Calculated properties

a 5-atom Mg cluster on Ta(110), lowest form found, unreacted with the surface by RPBE (remark: the same calculation in r2SCAN+rVV10 missed its lab check; a larger cell may hold a lower, longer shape) => single-atom removal energy, referenced to an isolated adatom on the surface 0.06 eV
a 4-atom Zn cluster on θ-TaN(0001), with a full layer of NH in the places of the next N, lowest form found, unreacted with the surface by RPBE (remark: the same calculation in r2SCAN+rVV10 missed its lab check; includes a change of depth between the clusters; a larger cell may hold a lower, longer shape; a cluster changed between flat and heaped in this method; an idealized termination) => single-atom removal energy, referenced to an isolated adatom on the surface 0.35 eV
Rh_6 cluster on low-cristobalite SiO2(101) with 4.9 single silanol groups per square nanometre, lowest form found, unreacted with the surface by DFT-PBEsol (remark: the same calculation in r2SCAN+rVV10 missed its lab check; may include a change of the surface itself; the intact adatom is only metastable; rests on an intact structure that is metastable against reacting with the surface) => single-atom removal energy, referenced to an isolated adatom on the surface 2.86 eV
adsorbed Fe4 cluster on otherwise adsorbate-free wurtzite ZnO(10-10), lowest form found, unreacted with the surface by DFT-PBEsol (remark: the same calculation in r2SCAN+rVV10 missed its lab check; rests on an intact structure that is metastable against reacting with the surface; the flat form isn't level) => single-atom removal energy, referenced to an isolated adatom on the surface 1.57 eV, splitting energy into 2-atom + 2-atom adsorbed clusters 1.97 eV
supported Mg_6 cluster on bare ZrN(100), lowest form found, unreacted with the surface by r²SCAN+rVV10 (remark: this method missed its lab check; a larger cell may hold a lower, longer shape; the program warned about an electronic state) => single-atom removal energy, referenced to an isolated adatom on the surface 1.00 eV
a 5-atom Mn cluster on bare β-Si3N4(0001), lowest form found, unreacted with the surface by r²SCAN+rVV10 (remark: this method missed its lab check; an atom lies within the surface; the surface is metastable, as it has a lower form) => single-atom removal energy, referenced to an isolated adatom on the surface -0.72 eV
Mn5/Ti(0001), lowest form found, unreacted with the surface by RPBE (remark: the same calculation in r2SCAN+rVV10 missed its lab check; a larger cell may hold a lower, longer shape; rests on an intact structure that is metastable against reacting with the surface; the slab's magnetism may be an artefact) => single-atom removal energy, referenced to an isolated adatom on the surface 0.16 eV, splitting energy into 3-atom + 2-atom adsorbed clusters 0.10 eV
Pd5/Rh(111), lowest form found, unreacted with the surface by RPBE (remark: the same calculation in r2SCAN+rVV10 missed its lab check; a larger cell may hold a lower, longer shape) => single-atom removal energy, referenced to an isolated adatom on the surface 0.44 eV
supported Re_4 cluster on bare GaAs(110), lowest form found, unreacted with the surface by r²SCAN+rVV10 (remark: this method missed its lab check; may include a change of the surface itself; an atom lies within the surface; rests on an intact structure that is metastable against reacting with the surface; the flat form isn't level) => single-atom removal energy, referenced to an isolated adatom on the surface 1.66 eV
3-atom Ni cluster adsorbed on Si(111) whose top Si atoms each carry one CH3, lowest form found, unreacted with the surface by r²SCAN+rVV10 (remark: this method missed its lab check; an atom lies within the surface; may include a change of the surface itself; the lowest form lies wholly beneath the top layer; a much lower form may have been missed; the flat form isn't level) => single-atom removal energy, referenced to an isolated adatom on the surface 0.41 eV